PET-MAD-S 1.6 (machine-learned potential) run on zirconium(IV) silicate [#216], using the TiSiO4 cell parameters finished: single-crystal elastic constant C11 = 198.4 GPa, single-crystal elastic constant C12 = 205.3 GPa, single-crystal elastic constant C44 = -4.45 GPa
SevenNet-0 (machine-learned potential) run on NaNbWO6 [#146] finished: single-crystal elastic constant C11 = 140.1 GPa, single-crystal elastic constant C12 = 64.03 GPa, single-crystal elastic constant C13 = 54.08 GPa, single-crystal elastic constant C33 = 170.6 GPa, single-crystal elastic constant C44 = -6.50 GPa
DFT (LDA) run on SnCdO2 [#99] (remark: doubtful: the cell is unstable against strain in DFT) finished: single-crystal elastic constant C11 = 47.30 GPa, single-crystal elastic constant C12 = 79.32 GPa, single-crystal elastic constant C13 = 22.51 GPa, single-crystal elastic constant C33 = 30.97 GPa, single-crystal elastic constant C44 = -19.42 GPa
MACE-MPA-0 (machine-learned potential) run on AgCuNiSn [#160] finished: single-crystal elastic constant C11 = 165.3 GPa, single-crystal elastic constant C12 = 99.76 GPa, single-crystal elastic constant C13 = 72.37 GPa, single-crystal elastic constant C33 = 113.8 GPa, single-crystal elastic constant C44 = -3.92 GPa